Calculated properties

AgRhSe₂ (space group P6₃/mmc, hexagonal) / DFT (r2SCAN) / me* (∥ ab) 0.28 mₑ / c-axis electron effective mass 0.23 mₑ